First-principles data

Within r2SCAN+SOC, Sb substituting for Bi in ZrPd6Bi [P4/mmm] (1 in 4) (remark: doubtful: it includes the strain energy of another functional's geometry) is found to have a substitution energy of -0.7 eV.